Calculated properties

1. Sc2BiAlO6 (R3): r2SCAN bulk elastic modulus 174 GPa
2. ordered AlP0.5As0.5 (R3m), +1.5% uniaxial deformation along [0001]: GFN1-xTB (tight binding) energy relative to the unstrained structure 1.655 meV/atom, longitudinal stress in uniaxial tension (+) or compression (−) 1.644 GPa
3. ordered Mg0.75Zn0.25O (Pm-3m), (001)-plane biaxial strain: +1%: HSE06@PBE theoretical VBM–CBM gap 3.9 eV
4. Fe3Co3Pd2Ni4 (Cm): EAM (force field) wavenumber of the lowest-lying optical phonon at the Brillouin zone centre (negative if imaginary) 73.95 cm⁻¹
5. ordered RuGe0.75Si0.25 (R3): r2SCAN formation energy -0.4 eV per atom
6. NiRu (R-3m): PBEsol electronic density of states near the Fermi level (within about 0.2 eV) 1.308 states/eV per atom, average Fermi velocity 3.707 10⁵ m/s, Drude plasma energy ħω_p averaged over directions 7.555 eV, ωp (basal plane) 7.921 eV, orientation-averaged ρλ product 4.603 10⁻¹⁶ Ω m², product of resistivity and electron mean free path in the ab plane 4.463 10⁻¹⁶ Ω m²
7. KSbS2 (R-3m): MACE-MPA-0+D3(BJ) (machine-learned potential) c44 27.59 GPa, Poisson's ratio (Voigt–Reuss–Hill average) 0.288, speed of sound (longitudinal, polycrystalline) 4.454 km s⁻¹, transverse sound velocity vt of the polycrystalline aggregate 2.431 km s⁻¹, Debye temperature from elastic constants 273.1 K
8. MoNbS4 (P-6m2): PBE+D3(BJ) formation energy -1.1 eV per atom